Calculated properties

NaLi2YP2 (P-3m1, No. 164) by GGA-PBEsol -> bulk modulus 48 GPa